At the r2SCANh level, CsGdS4 in P4/nbm shows a r2SCANh band gap of 2.07 eV and a ΔE_g (smallest vertical gap minus band gap, r²SCANh) of 0.27 eV.

According to r2SCANh, MnFe3O5 in Cmcm, orthorhombic has a r2SCANh band gap of 1.17 eV and a ΔE_g (smallest vertical gap minus band gap, r²SCANh) of 0.00 eV.

At the r2SCANh level, Mn7F16 in R-3, rhombohedral shows a r2SCANh band gap of 1.64 eV and a ΔE_g (smallest vertical gap minus band gap, r²SCANh) of 0.00 eV.

At the r2SCANh level, MgMn2SnO6 in R3, rhombohedral shows a r2SCANh band gap of 1.32 eV and a ΔE_g (smallest vertical gap minus band gap, r²SCANh) of 0.11 eV.

According to r2SCANh, TlFeO3 in Pnma, orthorhombic has a r2SCANh band gap of 1.24 eV and a ΔE_g (smallest vertical gap minus band gap, r²SCANh) of 0.40 eV.

At the r2SCANh level, SrV4O9 in P4/n, tetragonal shows a r2SCANh band gap of 3.17 eV and a ΔE_g (smallest vertical gap minus band gap, r²SCANh) of 0.00 eV.